crystal; space group; system; theory; remark; result
HfNbCrN3; P3m1, trigonal; (11-20) facet, 7.9-Å-thick slab; DFT-PBE; doubtful; "mean distance to the nearest neighbour 2.025 Å; distance between the film's outermost nuclei 6.458 Å; shortest distance between two atoms 1.855 Å"
CsOs2O6; I41/amd, tetragonal; neutral Os self-interstitial (Os_i), 36-atom host supercell; DFT-r2SCAN; doubtful: the average over energy may be far from the value at the Fermi level itself, and can even change the other way; density of states within about 0.4 eV of the Fermi level 0.480 states/eV per atom
FeCo3; P2/m, monoclinic; -; DFT-PBE; doubtful: it includes the strain energy of another functional's geometry; energy of formation 0.05 eV/atom
ordered W0.5Mo0.5N; Cm, monoclinic; -; PET-OMat-S (machine-learned potential); -; energy of formation -0.38 eV/atom